Task: estimate the r2SCAN+rVV10 result for a top Cu atom (originally bonded to 4 Cl) carrying 1 OiPr (the surface has 1 Cl fewer) on CuCl2(001) (1.67 nm² cell) (remark: a lower magnetic state may exist).
Answer: atomic charge of Cu from Bader analysis 1.06 e, summed ligand Bader charge -0.49 e, outward movement of the Cu atom 0.24 Å, shortest Cu–surface bond length 2.28 Å and number of surface bonds retained by the Cu atom 3